Simulation summary

CHOH on (CH$_3$)$_3$CN/Mo(110) at a precoverage of 2.9 (CH$_3$)$_3$CN/nm² (periodic surface cell of 1.75 square nanometres) was studied in r²SCAN+rVV10//rev-vdW-DF2 (remark: the same calculation in rev-vdW-DF2 missed its lab check on clean surfaces; an adsorbed state may be short-lived; the clean surface's cell may differ in width), where its ΔE$_{ads}$ relative to the clean surface (positive = weaker adsorption) equals 0.22 eV.

HCO adsorbed on Ru(10-15) precovered with 2,3-dimethylbutadiene at 1.2 molecules per nm² (1.69 nm² cell, dmbd: 2,3-dimethylbutadiene) was studied in RPBE//rev-vdW-DF2 (remark: the same calculation in rev-vdW-DF2 missed its lab check on clean surfaces; the clean surface's cell may differ in width), where its ΔE$_{ads}$ relative to the clean surface (positive = weaker adsorption) equals -0.01 eV.

Within optB88-vdW//rev-vdW-DF2, Rh(EtCp)(cod) adsorbed on Rh(111) precovered with 7.6 O per nm² (1.57 nm² cell, cod: 1,5-cyclooctadiene) (remark: the same calculation in rev-vdW-DF2 missed its lab check on clean surfaces; includes a transfer of charge that depends on the cell, and is probably overstated; the layer has a lower arrangement that the search missed; the search may have missed a lower arrangement of the layer; it binds differently on the clean surface) is found to have a ΔE$_{ads}$ relative to the clean surface (positive = weaker adsorption) of -0.03 eV.

adsorbed NH$_2$NH on Me-amd-precovered (2.5 nm⁻²) Ir(111) (1.61 nm² cell, Me-amd: N,N'-dimethylacetamidinate) was studied in r²SCAN+rVV10//rev-vdW-DF2 (remark: the same calculation in rev-vdW-DF2 missed its lab check on clean surfaces; the clean surface's cell may differ in width), where its ΔE$_{ads}$ relative to the clean surface (positive = weaker adsorption) equals 0.60 eV.